1. ScGa₃Al₂N₆ (P2): RS-DDH onset of strong absorption (10 per μm) 4.688 eV, reflectance at 589 nm 14.70 %, refractive index at 589 nm 2.244, extinction coefficient at 589 nm 0.000, refractive index at 193 nm 3.121, extinction coefficient at 193 nm 0.834
2. Mg₄La₂PtCu (Amm2): HSE density of states within about 0.4 eV of the Fermi level 0.460 states/eV per atom
3. BeZnTe2 (Pmc21): PBEsol+D3(BJ) hole mass (harmonic mean over directions) 0.324 m_e
4. NbRh₇ (Fm-3m), neutral C interstitial defect, 32-atom supercell: r²SCAN largest shift of a host atom 0.077 Å
5. (001) monoclinic iron(III) arsenate surface (P2₁/c), 11.0-Å-thick slab: HISS (remark: not the ground state) ionization potential 7.91 eV
6. Ag2HgBr4 (I-42m), (101) surface, 5.4 Å film: GGA-PBEsol ionization potential 6.25 eV
7. CaLa2Se4 (P2/m), Bi substituting for Ca, 1 in 4: GGA-PBEsol substitution energy 4.29 eV
8. (100) W₂P₃ surface (C2/m), 10.4-Å-thick slab: vdW-DF density of states within about 0.2 eV of the Fermi level 0.441 states/eV per atom